{"formula": "Rh₃Cu (100)", "sg": "I4/mmm", "case": "film 5.6 angstroms in thickness", "xc": "HSE03", "remark": "doubtful", "density of states N(E) averaged over approximately EF ± 0.2 eV [states/eV per atom]": 0.932}